DFT results

We ran PBEsol on Ga2Ir2Gd (I4/mmm) (uniaxial strain ε = +1% along [001]) and found that its V/N is 17.6 Å³ per atom.
We ran r²SCAN on NiTaSi4 (R-3m) and found that its V/N is 14.7 Å³ per atom.